First-principles data

We ran HISS on nitrogen incorporated in place of oxygen in an amorphous In-Ga-O network (In-to-Ga ratio of 1 to 1) (at an O site originally bonded to Ga at 1.98 Å, Ga at 2.04 Å, In at 2.16 Å, In at 2.54 Å, Fermi level at the conduction band minimum, against ½N2 and ½O2) (remark: a learned potential made the glass; not checked against measurements, and a related check on crystals missed; one site in one model) and found that its ΔEf (charge +1) is 5.94 eV and its ΔEf (charge -1) is 3.38 eV.
When interstitial hydrogen close to the interface of o-Hf₀.₅Zr₀.₅O₂(100) with amorphous SiO₂ (0.9 Å into the amorphous SiO2 from interface 1, bonded to 1 O at charge +1, bonded to 1 Si at charge -1, Fermi level at the VBM of orthorhombic Hf0.5Zr0.5O2, against H2 molecules) is calculated with r2SCAN (remark: one site in one model; not checked against measurements), the ΔEf, charge state +1 is -2.91 eV and the ΔEf, charge state -1 is 3.45 eV.